DFT results

| Compound | Space group | Case | Theory | Remark | E_surf [J m-2] |
|---|---|---|---|---|---|
| NpH2 | Fm-3m | (111) surface, 8.9 Å film | DFT (r2SCAN) | not the ground state | 0.6 |
| PtPb2 | I4/mcm | (100) surface, 10.5 Å film | HISS+SOC | doubtful: it includes the strain energy of another functional's geometry | 0.3 |
| Ca2Pb | Pnma | (1 0 0) facet, 18.4 Å film | hybrid DFT (HSE06) | doubtful: it includes the strain energy of another functional's geometry | 0.6 |
| Hg3Zn2Te5 | Imm2 | (1 0 0) facet, 6.7 Å film | optB88-vdW | doubtful: it includes the strain energy of another functional's geometry | 0.3 |
| CaZnGe | P63/mmc | (11-20) surface, 8.5 Å film | DFT (r2SCAN) | - | 1.1 |
| Au2SnBi | Pmmn | (1 0 0) facet, 8.8 Å film | DFT (PBEsol) | - | 0.7 |
| SrI2 | Pbca | (010) surface, 22.7 Å film | r2SCAN+D3(BJ)-ATM | - | 0.3 |
| Au2Zn2Al | Cmc2_1 | (1 1 0) facet, 12.5 Å film | DFT (PBEsol) | doubtful: the cells may differ in a second way, such as a distortion that only some of them made, so their differences needn't come from the stated change | 1.1 |